[r2SCAN ΔSCF] HZO (Pc), Mg–Ti complex (Mg(Hf)–Ti(Hf)), polar orthorhombic phase, Hf and Zr in alternate (001) planes, charge 0, atom: Ti with 6 O at 1.84 to 2.29 Å, part of the defect (remark: such values missed their lab check, which had only other elements): Ti 2p binding energy minus that of titanium substituting for hafnium in charge state 0 = -0.24 eV, initial-state component of the Ti 2p XPS chemical shift, referenced to titanium substituting for hafnium in the 0 charge state = -0.35 eV, final-state component of the Ti 2p CLS (vs. Ti_Hf with q = 0) = 0.11 eV
[HSE06 ΔSCF on r2SCAN geometries] monoclinic hafnia, S–Ti complex (S(O)–Ti(Hf)), charge 0, on the O site with 4 Hf at 2.14 to 2.25 Å, atom: Ti with 5 O at 1.82 to 2.48 Å and 1 S at 2.29 Å, part of the defect (remark: such values missed their lab check, which had only other elements): Ti 2p binding energy minus that of titanium substituting for hafnium in charge state 0 = -0.78 eV
[PBEsol ΔSCF on r2SCAN geometries] 4H-silicon carbide, Ti–F complex (Ti(Si)–F(i)), 4H polytype, charge -1, on the Si site with 4 C at 1.89 to 1.90 Å, atom: Ti with 1 F at 1.92 Å and 4 C at 2.02 to 2.06 Å, part of the defect (remark: such values missed their lab check, which had only other elements): Ti 2p binding energy minus that of titanium substituting for silicon in charge state 0 = -0.36 eV
[PBEsol ΔSCF on r2SCAN geometries] (010)-oriented monoclinic ZrO2 between two (001)-oriented TiN electrodes with O added at an areal density of 5.5 nm⁻², Ti atom (bonded to 1 O at 2.05 Å and 5 N at 2.08 to 2.15 Å; bonded to the added O; 4.2 Å into the electrode from the electrode's other outer plane) at interstitial O (2.4 Å into the electrode from the electrode's outer plane) in a stack (remark: atoms' shifts narrowly missed their lab check; one small model of the interface; includes a wider rearrangement of the stack; atoms move off their sites): Ti 2p binding energy shift with respect to the same atom without the defect = 0.09 eV, initial-state Ti 2p binding energy shift relative to the same atom in the defect-free structure = 0.11 eV, Ti 2p ΔBE, final-state part (with defect minus without, same atom) = -0.02 eV